Within r2SCAN meta-GGA, an Ag atom occupying a Pt lattice site in BaPtSnGe$_{2}$ (space group I4mm, tetragonal) (1 out of 5) is found to have a lattice constant a of 4.759 Å, a lattice constant c of 10.54 Å, a mean distance from the doped site to its 5 nearest neighbours of 2.726 Å and a change in volume per atom of 1.566 %.
Sn2Ge3S2Se3 (space group Cm) was studied in GGA-PBEsol, where its lattice constant a equals 6.982 Å, its lattice constant b equals 3.962 Å, its lattice constant c equals 16.40 Å, its density equals 5.588 g/cm³, its mean distance to the nearest neighbour equals 2.663 Å and its β of the conventional cell equals 97.77 °.
La$_{4}$SbAs$_{2}$Te (space group P2/m, monoclinic) was studied in r2SCAN meta-GGA, where its lattice constant a equals 7.758 Å, its lattice constant b equals 4.477 Å and its lattice constant c equals 7.840 Å.
Within r2SCAN meta-GGA, an As atom occupying a Sb lattice site in In$_{4}$P$_{3}$Sb (space group Amm2, orthorhombic) (1 out of 4) is found to have a lattice constant a of 4.271 Å, a lattice constant b of 17.07 Å, a lattice constant c of 12.07 Å, a mean distance from the doped site to its 4 nearest neighbours of 2.633 Å and a change in volume per atom of -1.338 %.
Within r2SCAN meta-GGA, an As atom occupying a Ge lattice site in Sc$_{4}$Ru$_{7}$Ge$_{6}$ (space group Im$\bar{3}$m, cubic) (1 out of 12) is found to have a lattice constant a of 8.109 Å, a mean distance from the doped site to its 5 nearest neighbours of 2.520 Å and a change in volume per atom of -0.024 %.
Within r2SCAN meta-GGA, Mn substituting for Ti in TiZn (space group P4/mmm) (1 in 16) is found to have a lattice constant a of 2.816 Å, a lattice constant c of 3.860 Å, a mean distance from the doped site to its 12 nearest neighbours of 2.775 Å and a change in volume per atom of 0.660 %.
Ga substituting for Pb in CsKMgPb (space group Pm) (1 in 12) was studied in r2SCAN meta-GGA, where its lattice constant a equals 7.354 Å, its lattice constant b equals 6.787 Å, its lattice constant c equals 7.404 Å, its mean distance from the doped site to its 2 nearest neighbours equals 2.713 Å and its change in volume per atom equals -0.543 %.
A Pt atom occupying an In lattice site (site 1 of 2) in InSnSb (space group R3m, rhombohedral) (1 out of 8) was studied in r2SCAN meta-GGA, where its lattice constant a equals 4.253 Å, its lattice constant c equals 33.36 Å, its mean distance from the doped site to its 6 nearest neighbours equals 2.777 Å and its change in volume per atom equals -2.709 %.
Mo3Ag (space group Cmmm) was studied in r2SCAN meta-GGA, where its lattice constant a equals 3.187 Å, its lattice constant b equals 4.387 Å and its lattice constant c equals 9.152 Å.
Within r2SCAN meta-GGA, a Cs atom occupying a Ba lattice site in Ba$_{3}$GeO$_{5}$ (space group P$\bar{4}$3m, cubic) (1 out of 12) is found to have a lattice constant a of 5.588 Å, a mean distance from the doped site to its 6 nearest neighbours of 2.986 Å and a change in volume per atom of 0.985 %.
V substituting for Hf (site 1 of 2) in Hf3SnS8 (space group P2/m) (1 in 6) was studied in rVV10, where its lattice constant a equals 5.821 Å, its lattice constant b equals 3.650 Å, its lattice constant c equals 12.75 Å, its mean distance from the doped site to its 6 nearest neighbours equals 2.456 Å and its change in volume per atom equals -2.319 %.
IrPt6Ag (space group P4/mmm) was studied in GGA-PBEsol, where its lattice constant a equals 3.927 Å, its lattice constant c equals 7.807 Å, its density equals 20.29 g/cm³, its mean distance to the nearest neighbour equals 2.746 Å and its mean distance from Pt to its 12 nearest neighbours equals 2.771 Å.
O substituting for B in Mn2B (space group I4/mcm) (12.5% O) was studied in r2SCAN meta-GGA, where its lattice constant a equals 5.046 Å, its lattice constant c equals 4.107 Å, its mean distance from the doped site to its 10 nearest neighbours equals 2.297 Å and its change in volume per atom equals 1.887 %.
TiFeO$_{4}$ (space group I$\bar{4}$m2, tetragonal) was studied in r2SCAN meta-GGA, where its lattice constant a equals 3.782 Å and its lattice constant c equals 9.235 Å.
La$_{2}$Cl$_{5}$At (space group Pm, monoclinic) was studied in r2SCAN meta-GGA, where its lattice constant a equals 7.475 Å, its lattice constant b equals 4.415 Å and its lattice constant c equals 7.891 Å.
Within r2SCAN meta-GGA, Sn substituting for Mg (12-fold site) in MgB7 (space group C2/m) (1 in 8) is found to have a lattice constant a of 10.09 Å, a lattice constant b of 10.56 Å, a lattice constant c of 5.982 Å, a mean distance from the doped site to its 12 nearest neighbours of 2.397 Å and a change in volume per atom of 1.815 %.
Fe$_{3}$Co$_{7}$ (space group P$\bar{6}$m2, hexagonal) was studied in GGA-PBEsol (remark: doubtful), where its lattice constant a equals 2.444 Å and its lattice constant c equals 19.73 Å.
A Na atom occupying a Ca lattice site in CaGa$_{4}$ (space group I4/mmm, tetragonal) (1 out of 9) was studied in r2SCAN meta-GGA, where its lattice constant a equals 4.307 Å, its lattice constant c equals 10.70 Å, its mean distance from the doped site to its 16 nearest neighbours equals 3.352 Å and its change in volume per atom equals -0.036 %.
Within r2SCAN meta-GGA, Hf substituting for Nb (8-fold site) in Nb5Si3 (space group P63/mcm) (10% Hf) is found to have a lattice constant a of 7.579 Å, a lattice constant c of 5.284 Å, a mean distance from the doped site to its 8 nearest neighbours of 2.691 Å and a change in volume per atom of 1.218 %.
Within r2SCAN meta-GGA, SrPtGa$_{2}$Si (space group Fmm2, orthorhombic) is found to have a lattice constant a of 6.104 Å, a lattice constant b of 6.114 Å, a lattice constant c of 10.60 Å, a density of 7.557 g/cm³, a mean distance to the nearest neighbour of 2.613 Å and a mean distance from Ga to its 8 nearest neighbours of 2.831 Å.
Sc$_{4}$PtPd$_{2}$Zn (space group R$\bar{3}$m, rhombohedral) was studied in r2SCAN meta-GGA, where its lattice constant a equals 4.662 Å and its lattice constant c equals 22.93 Å.
Pb$_{2}$SnS$_{2}$Te (space group P3m1, trigonal) was studied in HSE06 hybrid DFT, where its lattice constant a equals 4.308 Å and its lattice constant c equals 21.11 Å.
A N atom occupying a S lattice site (next to 2 Hg and 4 Mg) in Mg$_{3}$HgS$_{4}$ (space group Cmmm, orthorhombic) (1 out of 16) was studied in r2SCAN meta-GGA, where its lattice constant a equals 7.321 Å, its lattice constant b equals 10.86 Å, its lattice constant c equals 3.732 Å, its mean distance from the doped site to its 6 nearest neighbours equals 2.323 Å and its change in volume per atom equals -0.781 %.
WNi$_{7}$ (space group P$\bar{6}$m2, hexagonal) was studied in GGA-PBEsol, where its lattice constant a equals 4.996 Å and its lattice constant c equals 4.054 Å.
TiTaRu$_{2}$Al$_{4}$ (space group P4mm, tetragonal) was studied in r2SCAN meta-GGA, where its lattice constant a equals 4.104 Å, its lattice constant c equals 7.412 Å, its density equals 7.167 g/cm³, its mean distance to the nearest neighbour equals 2.673 Å and its mean distance from Ru to its 12 nearest neighbours equals 2.714 Å.
Y$_{3}$ScIr$_{4}$ (space group P4/mmm, tetragonal) was studied in r2SCAN meta-GGA, where its lattice constant a equals 3.304 Å, its lattice constant c equals 13.95 Å, its density equals 11.78 g/cm³, its mean distance to the nearest neighbour equals 2.891 Å and its shortest distance between two atoms equals 2.807 Å.
Within r2SCAN meta-GGA, Ba$_{3}$FeTa$_{2}$O$_{9}$ (space group P$\bar{3}$m1, trigonal) is found to have a lattice constant a of 5.775 Å and a lattice constant c of 7.117 Å.
Ti$_{4}$TaAl$_{2}$C$_{3}$ (space group R3m, rhombohedral) was studied in r2SCAN meta-GGA, where its lattice constant a equals 6.151 Å and its lattice constant c equals 48.50 Å.
A Hg atom occupying a Ga lattice site (site 3 of 4) in Ga$_{2}$PAs (space group R3, rhombohedral) (doped with 6.25% mercury) was studied in r2SCAN meta-GGA, where its lattice constant a equals 9.637 Å, its lattice constant c equals 11.89 Å, its mean distance from the doped site to its 4 nearest neighbours equals 2.589 Å and its change in volume per atom equals 0.944 %.
Within r2SCAN meta-GGA, a Li atom occupying a Ga lattice site (5-fold site) in SrPtGa$_{3}$ (space group C2/c, monoclinic) (1 out of 18) is found to have a lattice constant a of 6.300 Å, a lattice constant b of 10.48 Å, a lattice constant c of 6.096 Å, a mean distance from the doped site to its 5 nearest neighbours of 2.666 Å and a change in volume per atom of 0.050 %.
Within r²SCAN+rVV10, Ta4GeS7 (space group R3m) (middle pair) is found to have a lattice constant a of 6.571 Å, a lattice constant c of 35.89 Å and a shortest distance between the two Ge atoms of 4.222 Å.
A Mg atom occupying a Co lattice site in Ba$_{2}$CoZnN (space group P4/mmm, tetragonal) (1 out of 6) was studied in r2SCAN meta-GGA, where its lattice constant a equals 5.802 Å, its lattice constant c equals 3.628 Å, its mean distance from the doped site to its 2 nearest neighbours equals 2.090 Å and its change in volume per atom equals 3.221 %.